DFT results

## Y3PSb2 (I4/mmm, No. 139)
LDA results
cell volume per atom: 25.6 Å^3/atom